{"compound": "α-cristobalite SiO2(101) with a single-silanol density of 4.9 nm⁻²", "system": "band of the umbrella of CH3 bonded to Hf (one mode per cell) at the reacting site after the step O-H* + HfCp2Me2 → O-Hf(C5H5)2Me* + CH4, simulation cell of 1.6 nm²", "method": "rev-vdW-DF2", "remark": "not checked against measurements; the product may have lower forms", "per-cell infrared absorption intensity for light polarized normal to the surface [km/mol]": 0.0}